First-principles data

rhombohedral Nb₄C₂PS₂ [R3m] by r2SCAN+rVV10 => spin polarization of the current (negative for minority spin) 0.0 %, root-mean-square band velocity at E_F 4.51 10⁵ m/s, minimum directional plasma frequency 1.14 eV, resistivity × mean free path (ρλ) 24.6 10⁻¹⁶ Ω m², ρλ figure of merit along the optimum axis 17.3 10⁻¹⁶ Ω m², ρλ figure of merit along the least favorable axis 158.3 10⁻¹⁶ Ω m²